First-principles data

## a free-standing (011) film of 8 cation layers cut from polar orthorhombic (Pca21) HfO2, polar axis c, with 1 HF taken up on each face per 37 Å² cell
r2SCAN+rVV10 results
remark: not checked against measurements; the bare film is only metastable; it may have no barrier to the lower form; sensitive to the arrangement of H; only metastable
change in ionisation energy from the bare film (from the bulk band edge, mean of both faces): 1.78 eV

## a free-standing (001) film of 6 cation layers cut from α-PbO2-type (Pbcn) SnO2, indexed on a 4.7 × 5.7 × 5.2 Å cell, 2×1 cell, with 3 HF taken up on each face per 54 Å² cell
one-shot HSE06 on r2SCAN+rVV10 orbitals and geometries results
remark: not checked against measurements; sensitive to the arrangement of H
change in ionisation energy from the bare film (from the bulk band edge, mean of both faces): 0.67 eV

## freestanding (011)-oriented nonpolar Pbcn ZrO2 thin film with a thickness of 8 cation layers, indexed with a = 5.0 Å, b = 5.6 Å, c = 5.2 Å, coverage of 3 H2O per 38 Å² on each surface
r2SCAN+rVV10 results
remark: not checked against measurements; the Pbcn crystal isn't quite a minimum; the bare film is only metastable; sensitive to the arrangement of H
change in ionisation energy from the bare film (from the bulk band edge, mean of both faces): 0.24 eV

## a free-standing (201) film of 8 cation layers cut from antipolar orthorhombic (Pbca) Hf0.5Zr0.5O2, indexed on a 10.0 × 5.2 × 5.1 Å cell, Hf and Zr in alternate planes, with 6 H2O taken up on each face per 75 Å² cell
one-shot HSE06 on r2SCAN+rVV10 orbitals and geometries results
remark: not checked against measurements; some molecules are loosely bound and turn easily; sensitive to the arrangement of H
change in ionisation energy from the bare film (from the bulk band edge, mean of both faces): 0.40 eV